Simulation summary

Formula & Symmetry & Case & Theory & Remark & Result \\
\hline
the aqueous cleavage of the Si-F bond of Si(SiH3)3-F (a cluster model of silicon after a halogen's etch) by water (helped by NH4⁺) & - & 3 further explicit waters, etchant at 1 mol/L, direct path with no adduct & r²SCAN-D4/SMD//B3LYP-D4 & this method missed its lab check; the change with temperature is unreliable & base-10 logarithm of the per-bond Eyring rate in s⁻¹ at 80 °C and an etchant concentration of 1 mol L⁻¹ 0.2 \\
aqueous conversion of [Ce(HO2)3(H2O)3] (roughly tricapped trigonal prismatic, doublet, ligand bound by 3 O and 3 OH, protonated at coordinated O ×3) to [Ce(HO2)3(H2O)2] (dodecahedral, doublet, ligand bound by 3 O and 3 OH, protonated at coordinated O ×3) & - & balanced by liquid water; ligand, in any protonation state: peroxide & r²SCAN-D4/SMD//B3LYP-D4 with no outer waters & not checked against measurements; Ce's f orbital was held fixed, which can move it by several kJ/mol & standard Gibbs free energy change at 25 °C 0.1 kJ/mol \\
3R-MoS2 & R3m & N on S's site, on the 3a site with 3 Mo neighbours at a mean 2.40 Å & r²SCAN+rVV10 & - & number of unpaired electrons (q = 0) 1; number of unpaired electrons (q = -1) 0.0; local magnetic moment on the N atom in charge state 0, within its PAW sphere 0.21 μ_B \\
gaseous HNO & - & name: nitroxyl & binary-encounter-Bethe (BEB) theory on Hartree-Fock orbitals with an ωB97M-V threshold & not checked against measurements & total electron ionization cross section at 12 eV 0.114 Å²; total electron ionization cross section at 15 eV 0.344 Å²; total electron ionization cross section at 20 eV 0.802 Å²; total electron ionization cross section at 30 eV 1.81 Å²; total electron ionization cross section at 50 eV 2.87 Å²; total electron ionization cross section at 70 eV 3.26 Å² \\
MgIn$_3$ & Pm$\bar{3}$m, #221 & - & r2SCAN meta-GGA & not checked against measurements & Mg s contribution to the projected density of states at the Fermi level 9 %; Mg-p fraction of the projected DOS at the Fermi energy 3 %; Mg d contribution to the projected density of states at the Fermi level 1 %; In s contribution to the projected density of states at the Fermi level 25 %; In-p fraction of the projected DOS at the Fermi energy 61 %; In d contribution to the projected density of states at the Fermi level 2 % \\
amorphous In-Ga-Zn-O (In:Ga:Zn = 4:1:1) & - & O atom (bonded to 1 In and 2 Zn; 2.97 Å from the defect) at interstitial H (charge +1; as a hydroxyl; nearest metals In at 2.7 Å, Ga at 2.7 Å, In at 2.7 Å, In at 2.8 Å and In at 2.9 Å) & r2SCAN meta-GGA & not checked against measurements; a learned potential made the glass; without the cell's charged background, about 0.2 eV higher per unit of positive charge; with the core hole its sign may differ & initial-state chemical shift of the O 1s binding energy from its mean in the defect-free film -0.28 eV; defect-induced initial-state shift in the O 1s binding energy of the same atom 0.05 eV \\
5-layer stack of WS2 in AbA BcB CbC BcB CaC stacking & - & sites lettered from the bottom, anions in capitals & rev-vdW-DF2 & not checked against measurements & atom-averaged electrostatic potential of layer 2 minus that of layer 1 (counting from the bottom) -52.4 mV; atom-averaged electrostatic potential of layer 3 minus that of layer 2 (counting from the bottom) -0.7 mV; atom-averaged electrostatic potential of layer 4 minus that of layer 3 (counting from the bottom) 0.1 mV; atom-averaged electrostatic potential of layer 5 minus that of layer 4 (counting from the bottom) -68.3 mV \\
gas-phase dissociation c-C4F8 → c-C4F7 + F & - & parent molecule: octafluorocyclobutane & PBE0-D3(BJ)//ωB97X-D3(BJ) & not checked against measurements & BDE(0 K) 4.67 eV \\
the reaction CNH2* → CNH* + H* on Ni-terminated δ-Ni2Si(100) (axes b < a < c) & - & - & optB88-vdW//rev-vdW-DF2 & not checked against measurements & surface reaction energy ΔE, each adsorbate in its own cell -0.23 eV \\
clean Cu(100) & - & ordered monolayer of the alkyne C14H26 (R-C≡CH → RCC* + ½ H2, R = dodecyl), 5.26 molecules per nm², 2 per cell & rev-vdW-DF2 & not checked against measurements & ΔE$_{rxn}$ per molecule (vs uncoated surface + gas, negative if favourable) -1.97 eV; monolayer formation energy per unit area from the uncoated surface and the gas (negative if favourable) -10.3 eV/nm²; substrate work function before coating 4.81 eV \\
free-standing (100) film of 5 cation layers cut from body-centred tetragonal (P42/mnm) GaN & - & indexed on a 5.5 × 5.5 × 3.2 Å cell, bare & one-shot HSE06 on r²SCAN+rVV10 orbitals and geometries & this method missed its lab check; the k-mesh can miss a band edge & E$_{vac}$ − E$_{VBM}$(bulk) averaged over both surfaces 6.47 eV \\
*CH$_3$CHCHCH$_2$ → *CH$_2$CHCHCH$_2$ + *H over Ir(111) & - & - & non-spin-polarized r²SCAN+rVV10//rev-vdW-DF2 in VASP & the same calculation in rev-vdW-DF2 missed its lab check; these minima needn't be the lowest & E$_a$,fwd (from the adjacent pre-TS minimum) 0.344 eV; E$_{TS}$ − E(local minimum just after the TS) 0.591 eV \\
bare a-Al$_2$O$_3$ & - & full inhibitor layer of aniline (bound by aniline → C6H6N* + H*), 1.11 nm² cell, 2.7 molecules per nm² & optB88-vdW//r²SCAN+rVV10 & r2SCAN+rVV10 missed its lab check on layers' densities and losses; one patch of a glass that a learned potential made & mean ΔE$_{rxn}$ per molecule -1.58 eV; re-adsorption reaction energy of the least strongly bound molecule -1.46 eV \\
wurtzite AlN doped with 8.33% Y on the cation sites & - & (0001) film at -1% biaxial strain, one quasi-random Al44Y4N48 cell & DFT (PBEsol) & not checked against measurements & a-axis length 3.142 Å; lattice constant c 5.062 Å \\
gas-phase reaction MoCl4(thf)2 + H2 → MoHCl3(thf)2 + HCl & - & thf: tetrahydrofuran & ωB97M(2)//PBE0-D3(BJ) & not checked against measurements; oxidative addition wasn't searched & apparent enthalpy barrier of the single step at 298 K, relative to infinitely separated reactants 139.4 kJ/mol \\
WC (tungsten carbide) & P$\bar{6}$m2, #187 & O at a vacancy trap on the C sublattice & r²SCAN+rVV10 on rescaled r²SCAN geometries & not checked against measurements & log10 of the vacancy-to-host-atom ratio at which half of the oxygen is trapped at 100 °C -92.7; log10 of the vacancy-to-host-atom ratio at which half of the oxygen is trapped at 400 °C -51.7; log10 of the vacancy-to-host-atom ratio at which half of the oxygen is trapped at 800 °C -32.8 \\
0.5 ML O(3-fold hollow)/Mo(110)-(2×1) & - & Cl atom (bonded to 3 Mo of the surface) of the adsorbed product of the step HfCl4 → HfCl3* + Cl*, coverage 0.89 per nm² & PBEsol ΔSCF on r²SCAN+rVV10 geometries & its lab check passed, but had no case like this; the product may have lower forms & Cl 2p3/2 BE (vs. E$_F$, one-point calibration to experiment) 199.06 eV \\
gaseous SnMeBr2 & - & name: dibromo(methyl)tin & binary-encounter-Bethe (BEB) theory on Hartree-Fock orbitals with an ωB97M-V threshold & not checked against measurements & total electron ionization cross section at 70 eV 14.6 Å²; total electron ionization cross section at 100 eV 13.6 Å²; total electron ionization cross section at 200 eV 10.1 Å²; total electron ionization cross section at 500 eV 5.66 Å²; total electron ionization cross section at 1000 eV 3.36 Å² \\
FeSi-type PdGa & - & r2SCAN structure & LAK + Boltzmann transport with a constant relaxation time & the same calculation in r2SCAN missed its lab check on Hall coefficients for a constant mean free path & initial slope dρ_H/dB of the ordinary Hall resistivity at 295 K (negative if electron-like) 2.86 ×10⁻¹⁰ m³/C \\
SiO adsorbate on the silicon-terminated (111) face of TiSi$_2$ in the C54 structure & - & - & rev-vdW-DF2 & this method missed its lab check on binding energies & Gibbs free energy change on adsorption (harmonic) at 200 °C and 10 Pa -1.04 eV; Gibbs free energy change on adsorption (harmonic) at 300 °C and 10 Pa -0.79 eV; Gibbs free energy change on adsorption (harmonic) at 400 °C and 10 Pa -0.54 eV \\
amorphous In-Ga-Zn oxide (In:Ga:Zn = 1:2:1) & - & O atom (bonded to 3 Ga; 3.48 Å from the defect) at interstitial H (charge -1; as H on metal; nearest metals Ga at 1.7 Å, Zn at 1.7 Å, Ga at 2.5 Å, Zn at 2.7 Å and Ga at 3.0 Å) & r2SCAN meta-GGA & not checked against measurements; a learned potential made the glass; usually not the lowest form at this charge; includes a lasting rearrangement of the glass; without the cell's charged background, about 0.2 eV higher per unit of positive charge; with the core hole its sign may differ & initial-state chemical shift of the O 1s binding energy from its mean in the defect-free film -0.06 eV; defect-induced initial-state shift in the O 1s binding energy of the same atom 0.07 eV \\
intermediate in the aqueous oxidation of the Si-Si bond of Si(OH)3-SiH3 (a cluster model of silicon) by H2O2 & - & 1 further explicit water, etchant at 1 mol/L, multistep oxidation; at this point: adduct & ωB97M-V/SMD//B3LYP-D4 & - & Wiberg index of the scissile Si–Si bond to the leaving group 0.87; IAO net charge q(Si) of the central atom 1.51 e; q$_{IAO}$(leaving Si) 0.30 e \\
single Au atom on unsupported single-vacancy (SV) graphene, one C removed and the 3 vacancy-edge atoms exchanged for N & - & - & HSE06+rVV10 on r²SCAN+rVV10 geometries & not checked against measurements & cross-layer diffusion barrier starting at the landing site 4.05 eV \\
clean W(110) & - & reaction Ru(acac)2(CO)2 → Ru(acac)(CO)2* + acac* (Ru(acac)2(CO)2 = bis(acetylacetonato)dicarbonylruthenium), 1.48 nm² cell, gas at 10 Pa & transition-state theory on r²SCAN+rVV10 & this method missed its lab check on sticking probabilities; crowded by its periodic images; the adsorbed molecule has a nearly broken bond; the saddle covers only part of the step & log10 of the frequency factor for reaction of the adsorbed molecule in s⁻¹ at 250 °C 12.4; decadic logarithm of the rate coefficient in s⁻¹ for reaction out of the adsorbed state at 250 °C 12.6; lg(r$_f$ / s⁻¹) per site, reverse reaction excluded, T = 250 °C 4.1 \\